Si(100)-(2×1), with one H on each dimer atom versus amorphous SiO2 with 4.1 OH per nm², initial uptake of MoCl5 with no inhibitor, precursor at 10 Pa
functional: transition-state theory on optB88-vdW//r2SCAN+rVV10 (no better than guessing on published processes)
remark: r2SCAN+rVV10 missed its lab check on sticking probabilities; first steps on ideal surfaces, not a film's selectivity; one patch of a glass that a learned potential made; the slab has a lower form; this approach missed its lab check on selectivity; uptake on SiO2 may be too low
log10 of the uptake rate on H-terminated Si over that on SiO2 (250 °C): -4.1
log10 of the uptake rate on H-terminated Si over that on SiO2 (400 °C): -3.7
log10 of the uptake rate on H-terminated Si over that on SiO2 (550 °C): -3.0

Os (space group P6₃/mmc), O bound to a monovacancy
functional: r2SCAN+rVV10 on rescaled r2SCAN geometries
remark: not checked against measurements
log10 of the vacancies per host atom needed to trap half of the O (100 °C): -49.7
log10 of the vacancies per host atom needed to trap half of the O (400 °C): -27.7
log10 of the vacancies per host atom needed to trap half of the O (800 °C): -17.5